{"compound": "monoclinic ZrO₂", "space_group": "P2₁/c", "system": "scandium–calcium defect pair (Sc_Zr–Ca_Zr)", "method": "HSE06", "remark": "shallow levels aren't counted", "lowest stable charge state q_min [e]": -3}
{"compound": "alpha-quartz SiO₂", "system": "vacancy–hafnium defect pair (Vac_Si–Hf_Si)", "method": "HSE06", "remark": "Hf_Si–v_Si(-4) can rearrange into a lower defect; Hf_Si–v_Si(-4) has rearranged away from the named sites; Hf_Si–v_Si(-4) may not be converged; Hf_Si–v_Si can rearrange into a lower defect; shallow levels aren't counted", "lowest stable charge state q_min [e]": -4}
{"compound": "monoclinic HfO₂", "system": "titanium–sulfur defect pair (Ti_Hf–S_O)", "method": "HSE06", "remark": "shallow levels aren't counted", "lowest stable charge state q_min [e]": -2}
{"compound": "HfZrO₄", "space_group": "Pc", "system": "tungsten–aluminum defect pair (W_Hf–Al_Zr), alloy with ordered site occupancy", "method": "HSE06", "remark": "some electrons of Al_Zr–W_Hf(-4) may be the host's own; shallow levels aren't counted", "lowest stable charge state q_min [e]": -4}
{"compound": "alpha-Al₂O₃", "system": "silicon–chlorine defect pair (Si_Al–Cl_O)", "method": "HSE06", "remark": "Cl_O–Si_Al(-2) has rearranged away from the named sites; the host may rearrange around Cl_O–Si_Al(-2); shallow levels aren't counted", "lowest stable charge state q_min [e]": -2}